First-principles data

We ran DFT-PBE on a neutral V_C center in HfMoCN (P3m1) (36-atom supercell) and found that its N(E) within ~0.4 eV of EF is 0.401 states/eV per atom. We ran DFT (LDA) on ordered PtGe₀.₅Si₀.₅ (Pmc2₁) and found that its N(E) within ~0.4 eV of EF is 0.256 states/eV per atom. We ran DFT-r2SCAN on a Sn_Al center (site 2 of 2) in Al₄Zr₂C₅ (R3̄m) (Sn doping level: 25%) and found that its N(E) within ~0.4 eV of EF is 0.102 states/eV per atom. We ran DFT-PBE on a neutral Hᵢ center in rhombohedral antimony (R3̄m) (32-atom supercell) and found that its N(E) within ~0.4 eV of EF is 0.262 states/eV per atom.